With r²SCAN with spin–orbit coupling, we obtain for Ba3LaIrO6 (R-3c, #167) (remark: The holes are so heavy that they may hop rather than move in bands, which the calculation assumes) an intrinsic thermopower at 900 K of -954 uV/K. Calculations on SrAg2GeSe2S2 (C2, #5) with HSE06 with spin–orbit coupling yield an intrinsic thermopower at 600 K of -208 uV/K and an intrinsic thermopower at 900 K of -120 uV/K. With r²SCAN with spin–orbit coupling, we obtain for half-Heusler yttrium palladium bismuthide (remark: The undoped crystal's own electrons and holes change the coefficient by 10 μV/K or more up to 10¹⁹ per cm³ at 300 K, up to 10²⁰ at 600 K and up to 10²⁰ at 900 K, and the second set's often at heavier doping and lower temperature too. Those values, of which some even have their sign reversed, hang on the gap, and on giving electrons and holes the same relaxation time. HSE06 gives these bands a gap of 0.12 eV) an intrinsic thermopower at 300 K of 19 uV/K, an intrinsic thermopower at 600 K of -9 uV/K and an intrinsic thermopower at 900 K of -21 uV/K. With r²SCAN with spin–orbit coupling, we obtain for Li2Pd (P6/mmm) (remark: The undoped crystal's own electrons and holes change the coefficient by 10 μV/K or more up to 10²¹ per cm³ at 300 K, up to 10²¹ at 600 K and up to 10²¹ at 900 K, and the second set's often at heavier doping and lower temperature too. Those values, of which some even have their sign reversed, hang on the overlap, and on giving electrons and holes the same relaxation time. HSE06 gives these bands no gap) an intrinsic thermopower at 300 K of -3 uV/K, an intrinsic thermopower at 600 K of -7 uV/K and an intrinsic thermopower at 900 K of -10 uV/K. Calculations on ordered Sn0.75Ge0.25O2 (Immm, #71) with r²SCAN with spin–orbit coupling yield an undoped a-axis Seebeck coefficient at 900 K of -874 uV/K, a Seebeck coefficient Sb of the undoped material at 900 K of -765 uV/K and an intrinsic Seebeck coefficient along the c axis at 900 K of -767 uV/K. With r²SCAN with spin–orbit coupling, we obtain for AgAlSnSe4 (I-4, #82) an intrinsic thermopower at 900 K of -672 uV/K. Calculations on SbAsTe3 (C2/m, #12) with r²SCAN with spin–orbit coupling (remark: The undoped crystal's own electrons and holes change the coefficient by 10 μV/K or more up to 10¹⁸ per cm³ at 300 K, up to 10¹⁹ at 600 K and up to 10²⁰ at 900 K, and the second set's often at heavier doping and lower temperature too. Those values, of which some even have their sign reversed, hang on the gap, and on giving electrons and holes the same relaxation time. r2SCAN usually makes a gap too narrow. HSE06 gives these bands a gap of 0.35 eV) yield an intrinsic Seebeck coefficient along the least conductive principal axis at 300 K of 167 uV/K, an intrinsic Seebeck coefficient along the least conductive principal axis at 600 K of 152 uV/K and an intrinsic Seebeck coefficient along the least conductive principal axis at 900 K of 87 uV/K. Calculations on RhSeF (P3m1, #156) with r²SCAN with spin–orbit coupling (remark: The undoped crystal's own electrons and holes change the coefficient by 10 μV/K or more up to 10¹⁸ per cm³ at 900 K, and the second set's often at heavier doping and lower temperature too. Those values hang on the gap, and on giving electrons and holes the same relaxation time. r2SCAN usually makes a gap too narrow. HSE06 gives these bands a gap of 1.67 eV) yield an undoped a-axis Seebeck coefficient at 600 K of -164 uV/K, an undoped a-axis Seebeck coefficient at 900 K of -161 uV/K, an intrinsic Seebeck coefficient along the c axis at 600 K of 318 uV/K and an intrinsic Seebeck coefficient along the c axis at 900 K of 130 uV/K.